Computed values

compound  theory  interface energy [J/m²]
Lu on GaN(0001)  r2SCAN meta-GGA  -3.98